1. tetragonal Sr2ZnGa4Al3 (#115), neutral gallium monovacancy (site 1 of 3), supercell of 30 atoms: HSE06 DOS within ~0.4 eV of E_F 0.244 states/eV per atom
2. Mn3Pt2Ni5 (Pmmm), (110) surface, 6.3 Å film: PBEsol vacuum work function 5.07 eV
3. trigonal HfSeTe (#164), isolated sheet, 5 layers thick: r2SCAN+D3(BJ) cleavage energy E_cl 0.35 J m⁻²
4. tetragonal TiMn2Cd (#123): PET-OMat-S (machine-learned potential) volume 15.3 Å^3/atom
5. orthorhombic LiSrBi (#62), barium substituting for strontium, 1-in-8 replacement: PET-OMat-S+D3(BJ) (machine-learned potential) substitutional energy 0.13 eV
6. Rb2TeO2F4 (I4/m): PBEsol modulus of rigidity (Hill average) 6.10 GPa, Young's modulus (Voigt–Reuss–Hill average) 15.75 GPa, second-order elastic constant C11 19.61 GPa, second-order elastic constant C12 8.46 GPa, second-order elastic constant C13 8.39 GPa
7. rhombohedral LaNiCu2 (#160): r2SCAN+rVV10 E_form -0.17 eV atom⁻¹
8. monoclinic Y4RuIr (#15), neutral yttrium monovacancy (4-fold site), 24-atom cell, μ_i = μ_i(pure element): HSE06 (remark: doubtful: it includes the strain energy of another functional's geometry) formation energy E_f 2.27 eV